Computed values

Q: What does r²SCAN+rVV10 give for C₁₄H₁₇N₅OS₂Zn in P1̄?
A: The electron DOS mass mde is 18 m₀, the effective density of states in the conduction band at 300 K is 1.9e+21 per cm³, the energy difference between the first and second conduction bands is 0.01 eV, the effective mass of holes is 14 m₀, the valence band DOS mass is 11 m₀ and the VB effective density of states at 300 K is 8.6e+20 per cm³.

Task: estimate the r²SCAN+rVV10 result for Cs₃NbPoS₃ in R3m.
Answer: electron DOS mass mde 2.3 m₀, effective density of states in the conduction band at 300 K 8.8e+19 per cm³, energy difference between the first and second conduction bands 0.00 eV, effective mass of holes 9.6 m₀, valence band DOS mass 10 m₀ and VB effective density of states at 300 K 8.3e+20 per cm³

Q: What does r²SCAN+rVV10 give for Ba₃Te₂S in P3̄m1?
A: The electron DOS mass mde is 1.0 m₀, the effective density of states in the conduction band at 300 K is 2.6e+19 per cm³, the energy difference between the first and second conduction bands is 1.26 eV, the effective mass of holes is 0.78 m₀, the valence band DOS mass is 1.3 m₀ and the VB effective density of states at 300 K is 3.8e+19 per cm³.

Q: What does r²SCAN+rVV10 give for Rb₂LiPCl₆ in Fm3̄m?
A: The electron DOS mass mde is 1.8 m₀, the effective density of states in the conduction band at 300 K is 6e+19 per cm³, the energy difference between the first and second conduction bands is 0.94 eV, the effective mass of holes is 1.4 m₀, the valence band DOS mass is 5.0 m₀ and the VB effective density of states at 300 K is 2.8e+20 per cm³.

Q: What does r²SCAN give for PrTm₃S₆ in P2₁/m?
A: The electron DOS mass mde is 0.77 m₀, the effective density of states in the conduction band at 300 K is 1.7e+19 per cm³, the energy difference between the first and second conduction bands is 0.64 eV, the effective mass of holes is 0.73 m₀, the valence band DOS mass is 0.97 m₀ and the VB effective density of states at 300 K is 2.4e+19 per cm³.

Q: What does r²SCAN give for Tl₄Pa₃SbO₁₂ in Im3̄m?
A: The electron DOS mass mde is 3.2 m₀, the effective density of states in the conduction band at 300 K is 1.4e+20 per cm³, the energy difference between the first and second conduction bands is 0.00 eV, the effective mass of holes is 0.79 m₀, the valence band DOS mass is 1.9 m₀ and the VB effective density of states at 300 K is 6.4e+19 per cm³.

Q: What does r²SCAN give for ErBi₂O₄I in P4/mmm?
A: The electron DOS mass mde is 0.25 m₀, the effective density of states in the conduction band at 300 K is 3.2e+18 per cm³, the energy difference between the first and second conduction bands is 1.73 eV, the effective mass of holes is 0.74 m₀, the valence band DOS mass is 3.3 m₀ and the VB effective density of states at 300 K is 1.5e+20 per cm³.

Task: estimate the r²SCAN result for AgCuSO4 in I-4.
Answer: electron DOS mass mde 0.56 m₀, effective density of states in the conduction band at 300 K 1.1e+19 per cm³, energy difference between the first and second conduction bands 4.24 eV, effective mass of holes 3.2 m₀, valence band DOS mass 3.5 m₀ and VB effective density of states at 300 K 1.7e+20 per cm³

Task: estimate the r²SCAN+U+rVV10 result for Mn(NH₃)₂Cl₂ in C2/m.
Answer: electron DOS mass mde 0.42 m₀, effective density of states in the conduction band at 300 K 6.8e+18 per cm³, ΔE to next CB (same spin) 0.27 eV, effective mass of holes 3.9 m₀, valence band DOS mass 7.9 m₀ and VB effective density of states at 300 K 5.5e+20 per cm³

Task: estimate the r²SCAN result for Ba₂SrBi₆Ta₆O₂₇ in Immm.
Answer: electron DOS mass mde 1.2 m₀, effective density of states in the conduction band at 300 K 3.2e+19 per cm³, energy difference between the first and second conduction bands 0.02 eV, effective mass of holes 3.4 m₀, valence band DOS mass 4.2 m₀ and VB effective density of states at 300 K 2.2e+20 per cm³

Task: estimate the r²SCAN+rVV10 result for (H3O)(HF)F in P21/c.
Answer: electron DOS mass mde 0.56 m₀, effective density of states in the conduction band at 300 K 1e+19 per cm³, energy difference between the first and second conduction bands 1.23 eV, effective mass of holes 6.0 m₀, valence band DOS mass 8.5 m₀ and VB effective density of states at 300 K 6.3e+20 per cm³

Q: What does r²SCAN+rVV10 give for SbN2F5 in Immm?
A: The electron DOS mass mde is 1.4 m₀, the effective density of states in the conduction band at 300 K is 4.2e+19 per cm³, the energy difference between the first and second conduction bands is 3.48 eV, the effective mass of holes is 9.2 m₀, the valence band DOS mass is 21 m₀ and the VB effective density of states at 300 K is 2.4e+21 per cm³.

Task: estimate the r²SCAN result for La₂CF₂ in P3̄m1.
Answer: electron DOS mass mde 1.7 m₀, effective density of states in the conduction band at 300 K 5.6e+19 per cm³, energy difference between the first and second conduction bands 1.83 eV, effective mass of holes 5.8 m₀, valence band DOS mass 12 m₀ and VB effective density of states at 300 K 1e+21 per cm³

Q: What does r²SCAN give for CaPdF₅ in C2/c?
A: The electron DOS mass mde is 3.5 m₀, the effective density of states in the conduction band at 300 K is 1.7e+20 per cm³, the ΔE to next CB (same spin) is 0.25 eV, the effective mass of holes is 1.4 m₀, the valence band DOS mass is 5.1 m₀ and the VB effective density of states at 300 K is 2.9e+20 per cm³.

Q: What does r²SCAN+U give for Na₃FeO₃ in P2₁/c?
A: The electron DOS mass mde is 0.55 m₀, the effective density of states in the conduction band at 300 K is 1e+19 per cm³, the ΔE to next CB (same spin) is 0.42 eV, the effective mass of holes is 18 m₀, the valence band DOS mass is 16 m₀ and the VB effective density of states at 300 K is 1.6e+21 per cm³.

Task: estimate the r²SCAN+rVV10 result for KScP₂S₆ in Fdd2.
Answer: electron DOS mass mde 7.9 m₀, effective density of states in the conduction band at 300 K 5.6e+20 per cm³, energy difference between the first and second conduction bands 0.00 eV, effective mass of holes 3.0 m₀, valence band DOS mass 6.5 m₀ and VB effective density of states at 300 K 4.2e+20 per cm³

Q: What does r²SCAN give for Y₃ScC₂S₂ in P3m1?
A: The electron DOS mass mde is 0.92 m₀, the effective density of states in the conduction band at 300 K is 2.2e+19 per cm³, the energy difference between the first and second conduction bands is 0.48 eV, the effective mass of holes is 0.52 m₀, the valence band DOS mass is 0.79 m₀ and the VB effective density of states at 300 K is 1.7e+19 per cm³.

Q: What does r²SCAN give for TlZrF5 in P21/c?
A: The electron DOS mass mde is 2.1 m₀, the effective density of states in the conduction band at 300 K is 7.5e+19 per cm³, the energy difference between the first and second conduction bands is 0.00 eV, the effective mass of holes is 2.1 m₀, the valence band DOS mass is 3.0 m₀ and the VB effective density of states at 300 K is 1.3e+20 per cm³.

Task: estimate the r²SCAN result for Ra2(NO3)(OH)3 in P-62m.
Answer: electron DOS mass mde 6.1 m₀, effective density of states in the conduction band at 300 K 3.8e+20 per cm³, energy difference between the first and second conduction bands 2.98 eV, effective mass of holes 1.3 m₀, valence band DOS mass 1.3 m₀ and VB effective density of states at 300 K 3.8e+19 per cm³

Task: estimate the r²SCAN+rVV10 result for CsNbS₄ in C2/c.
Answer: electron DOS mass mde 2.2 m₀, effective density of states in the conduction band at 300 K 8e+19 per cm³, energy difference between the first and second conduction bands 0.96 eV, effective mass of holes 2.8 m₀, valence band DOS mass 7.3 m₀ and VB effective density of states at 300 K 5e+20 per cm³

Task: estimate the r²SCAN+rVV10 result for Fr₂YInCl₆ in Fm3̄m.
Answer: electron DOS mass mde 2.5 m₀, effective density of states in the conduction band at 300 K 1e+20 per cm³, energy difference between the first and second conduction bands 0.15 eV, effective mass of holes 0.73 m₀, valence band DOS mass 1.7 m₀ and VB effective density of states at 300 K 5.5e+19 per cm³

Task: estimate the r²SCAN+rVV10 result for HgICl₂ in P1̄.
Answer: electron DOS mass mde 2.2 m₀, effective density of states in the conduction band at 300 K 7.9e+19 per cm³, energy difference between the first and second conduction bands 1.90 eV, effective mass of holes 0.10 m₀, valence band DOS mass 2.4 m₀ and VB effective density of states at 300 K 9.3e+19 per cm³

Q: What does r²SCAN give for PbBiF₅ in P1?
A: The electron DOS mass mde is 1.8 m₀, the effective density of states in the conduction band at 300 K is 5.8e+19 per cm³, the energy difference between the first and second conduction bands is 0.34 eV, the effective mass of holes is 4.4 m₀, the valence band DOS mass is 7.2 m₀ and the VB effective density of states at 300 K is 4.8e+20 per cm³.

Task: estimate the r²SCAN result for Mg2TaN3 in C2/m.
Answer: electron DOS mass mde 0.50 m₀, effective density of states in the conduction band at 300 K 9e+18 per cm³, energy difference between the first and second conduction bands 1.25 eV, effective mass of holes 0.80 m₀, valence band DOS mass 1.3 m₀ and VB effective density of states at 300 K 3.5e+19 per cm³